Compound; Space group; Method; Result
TiLaAsO2; Cmcm; r2SCAN meta-GGA; "lanthanum 5d occupation number per atom 1.3; DOS-weighted average of E − EF over occupied La 5d states -4.13 eV; lanthanum 4f occupation number per atom 0.2; DOS-weighted average of E − EF over occupied La 4f states -3.08 eV; titanium 3d occupation number per atom 2.4; DOS-weighted average of E − EF over occupied Ti 3d states -3.36 eV"
RhRuLaB2; F222; r2SCAN meta-GGA; "rhodium 4d occupation number per atom 8.1; DOS-weighted average of E − EF over occupied Rh 4d states -3.40 eV; boron 2p occupation number per atom 2.3; DOS-weighted average of E − EF over occupied B 2p states -3.54 eV"